Compound & Space group & System & Theory & Remark & Result \\
\hline
BaMg$_3$GeN$_4$ & Cm & (001) surface plane & r2SCAN & may be polar & surface energy 1.18 J/m2 \\
10H-zinc sulfide & - & - & r²SCAN with the gap of HSE06, with independent particles & - & film's extinction coefficient k at 633 nm 0.00; film's refractive index n at 633 nm 2.36 \\
Sr$_3$Ga & P6$_3$/m & - & r2SCAN & - & density 3.44 g/cm³; energy above competing phases 14 meV/atom; cohesive energy 2.30 eV/atom; states at Fermi level 0.45 per eV per atom \\
ZnSc$_6$S$_4$ & C2/m & spin-orbit: if heavy & r2SCAN & - & logarithmic mean energy of the phonons that couple 20.6 meV; product of λ and the phonons' mean square energy in r2SCAN, with any correction for spin-orbit coupling 176 meV² \\
CaV3O7 & Pnma & - & r²SCAN+U with independent particles and r²SCAN+U's gap, at long wavelengths & - & long-wave birefringence by independent particles 0.267; long-wave refractive index by independent particles 2.08 \\
La$_3$Au$_8$Al$_3$ & C2/m & - & isotropic Eliashberg theory in r²SCAN & - & superconducting temperature by isotropic Eliashberg theory 0.7 K \\
α-zinc pyrovanadate & - & temperature: 300 & HSE06 & - & lattice thermal conductivity along c at 300 K by the Boltzmann equation in HSE06 3.16 W/(m K) \\
MnFeB & C2/m & (101) surface plane & r2SCAN & - & work function 3.95 eV \\
2H-tungsten ditelluride & - & - & HSE06 with spin-orbit coupling where it matters, over all directions & - & electron effective mass 0.45 m_e \\
La$_2$Cu$_2$MgO$_6$ & I4/mmm & - & r²SCAN+U & - & magnetic moment 0.00 μB/atom \\
La$_5$B$_2$O$_2$N$_4$ & C2/m & - & PBEsol & - & volume 14.8 Å³/atom \\
Hf6NiSb2 & P-62m & - & the Boltzmann equation for a metal (on r²SCAN's electron-phonon coupling, with PBEsol's spin-orbit correction) & - & mean free path of electrons at 300 K in r2SCAN, with any correction for spin-orbit coupling 4.2 nm; phonon-limited resistivity at 300 K 46.20 μΩ cm; resistivity at 300 K of a square wire 8 nm wide in r2SCAN, with any correction for spin-orbit coupling 20.3 μΩ cm; Drude lifetime of the electrons at 300 K in r2SCAN, with any correction for spin-orbit coupling 9.9 fs; ratio of the highest to the lowest resistivity by direction in r2SCAN, with any correction for spin-orbit coupling 13.29; phonon-limited resistivity at 300 K along the best direction in r2SCAN, with any correction for spin-orbit coupling 17.72 μΩ cm \\